Calculated properties

Compound  Space group  Theory  Result
rhombohedral SbSiTe₃  #148  r²SCAN+rVV10  volumetric mass density 5.46 g/cc; formation energy with respect to competing phases -25 meV per atom; energy of cohesion 3.16 eV atom⁻¹
rh-In₂O₃  -  r²SCAN  magnetization M 0.00 Bohr magnetons per atom